Within DFT-r2SCAN, Ba on Sn's site in Zn2SnO4 (P4122) (remark: this charge state isn't settled) is found to have a r_min(Ba–O), charge state q = +4 of 2.51 angstrom and a magnitude of the Ba displacement from its lattice site for defect charge +4 of 1.20 angstrom.
Within DFT-r2SCAN, an O vacancy with added N near the interface of amorphous Al2O3 on amorphous InGaZn4O7 (6.4 Å into the amorphous InGaZn4O7 from interface 1) (remark: one site in one model; the glass itself may hold the carrier; the passivant doesn't stay bonded at the defect; a nearby site is lower; a lower state of another sort isn't counted; includes a wider rearrangement of the stack; the same calculation in HSE06 missed its lab check) is found to have an E(+5/+3) − EV, with EV of amorphous InGaZn₄O₇ of 0.27 eV and an E(+5/+2) − EV, with EV of amorphous InGaZn₄O₇ of 0.32 eV.